First-principles data

r2SCAN meta-GGA predicts that near-interface As_Ga in the Al$_{2}$O$_{3}$/As-terminated In$_{0.5}$Ga$_{0.5}$As(001) system (distance 5.4 Å into In$_{0.5}$Ga$_{0.5}$As from interface 2, As-terminated (001) lower face of In$_{0.5}$Ga$_{0.5}$As meeting Al$_{2}$O$_{3}$, site coordinated by 4 As) (remark: one site in one model; not converged with the cell's size; the same calculation in HSE06 missed its lab check) has an effective electron correlation energy, U_eff, of the defect in charge state -1 of -0.44 eV. TASK gives interstitial carbon near the interfaces of SiO$_{2}$ with the two polar faces of 4H-SiC (model 3) (5.4 Å into the 4H-SiC from interface 2 (4H-SiC C face (000$\bar{1}$) against SiO$_{2}$), q=+2 bonding 1 C + 2 Si, q=-2 bonding 4 Si) (remark: one site in one model; the defect moves or rebonds away from this site; its depth differs with its charge; the same calculation in HSE06 missed its lab check) an effective electron correlation energy, U_eff, of the defect in charge state -1 of 0.13 eV.